Computed values

Q: What does LAK give for tetragonal MgScZr (space group I4mm, tetragonal)?
A: The DOS near E_F (about ±0.2 eV) is 0.715 states/eV per atom and the average band velocity magnitude at E_F is 2.869 10⁵ m/s.

Task: estimate the r²SCAN+SOC result for rhombohedral Zr2CSn (space group R-3m, rhombohedral).
Answer: DOS near E_F (about ±0.2 eV) 0.478 states/eV per atom and average band velocity magnitude at E_F 5.255 10⁵ m/s

Q: What does BLYP give for ScZrRhCu (space group F-43m) (+1.5% biaxial strain in the (001) plane)?
A: The DOS near E_F (about ±0.2 eV) is 0.783 states/eV per atom and the average band velocity magnitude at E_F is 3.723 10⁵ m/s.

Q: What does HSE06 hybrid DFT give for orthorhombic Y2ZrScP2 (space group Immm, orthorhombic) (+1.6% biaxial strain parallel to (001))?
A: The DOS near E_F (about ±0.2 eV) is 0.826 states/eV per atom, the strain energy per atom is 5.301 meV per atom and the average in-plane normal stress (+ tensile, − compressive) is 2.377 GPa.